First-principles data

HSE06 + SOC predicts that ZrGeTe$_4$ [Cmc2$_1$] has a n$_i$(300 K) of 5.5e+13 cm⁻³, a n$_i$(600 K) of 8.5e+16 cm⁻³ and a n$_i$(900 K) of 1.5e+18 cm⁻³.
r2SCAN+U gives NiMnO$_3$H [Cmc2$_1$] (calculated at 300 K) a κ$_L$ along a of 36 W m⁻¹ K⁻¹, a lattice contribution to the b-axis thermal conductivity of 12 W m⁻¹ K⁻¹ and a lattice thermal conductivity along the c axis of 14 W m⁻¹ K⁻¹.